DFT results

PBEsol predicts that BaMnO3 in No. 160 (remark: doubtful) has a hole eff. mass (directional harmonic avg.) of 3.377 m_0.
LAK gives Zr3SiO8 in No. 10 (on the lattice of Sn3SiO8) a hole eff. mass (directional harmonic avg.) of 2.344 m_0.